Within MS-B86bl, a neutral C interstitial (Cᵢ) in VCr₃ [Cmcm, #63] (32-atom cell) is found to have an electronic DOS in a window of about ±0.4 eV centered on the Fermi energy of 0.613 states/eV per atom.

Within r²SCAN+rVV10, the (100) surface of CdZnO2 [Pna21] (5.9 Å film) is found to have a surface energy σ of 1.1 J/m^2.

Within DFT (PBEsol), neutral vanadium on the Zr site (site 1 of 2) in Zr₂Ti₂VN₅ [I4mm, #107] (50-atom cell, from the pure elements) is found to have an E_f of 1.3 eV.

the Ta₄SiSe₈ (001) surface [F4̄3m, #216] (5.2 Å film) was studied in DFT (r2SCAN), where its electronic DOS in a window of about ±0.2 eV centered on the Fermi energy equals 0.533 states/eV per atom.

The (100) surface of Pt4Cu3Sn [I4/mmm] (4.0 Å film) was studied in DFT (PBEsol), where its electronic DOS in a window of about ±0.2 eV centered on the Fermi energy equals 0.602 states/eV per atom.

the SrO (101̄1) surface [P6₃/mmc, #194] (6.0 Å film) was studied in DFT (PBEsol), where its electron affinity (EA) equals 2.8 eV. Experiment gives SrO (Fm-3m) an electron affinity of 1 eV.

the WTi₂O₆ (101̄0) surface [P3̄1m, #162] (4.3 Å film) was studied in DFT (r2SCAN), where its electronic DOS in a window of about ±0.2 eV centered on the Fermi energy equals 0.252 states/eV per atom, its degree of spin polarisation around E_F equals 91.45 % and its largest single-site spin moment (m_max) equals 0.542 μ_B.

Mn₂Fe₂Co₃ [I4/mmm, #139] was studied in DFT (PBEsol), where its shear sound speed (polycrystalline) equals 3.270 km/s and its Debye temperature Θ_D from the average sound velocity equals 493.6 K.